When the gas-phase oxidative addition IrCl3 + CH3CH2I → Ir(C2H5)Cl3I is calculated with ωB97X-D3(BJ) (remark: the path may end in a higher isomer of the product), the C···I separation in the product after cleavage of this bond is 4.17 angstrom, the Mayer bond order (MBO) of the cleaved C–I bond in the product is 0.03, the r(Ir–C) for the bond formed in the product is 2.03 angstrom, the product Mayer bond order for the newly created Ir–C bond is 0.87, the r(Ir–I) for the bond formed in the product is 2.56 angstrom and the product Mayer bond order for the newly created Ir–I bond is 0.96.